First-principles data

B3LYP-D4/C-PCM with 12 explicit outer waters run on [VCl2(OH)(H2O)3]⁺ dissolved in water, geometry: octahedral, multiplicity: 2 finished: V–Cl bond length (avg.) = 2.363 Å, ⟨r(V–OOH)⟩ = 1.663 Å, average V–Ow bond distance = 2.062 Å, number of hydrogen bonds donated to outer-sphere water molecules = 6, count of accepted hydrogen bonds from outer-sphere water = 3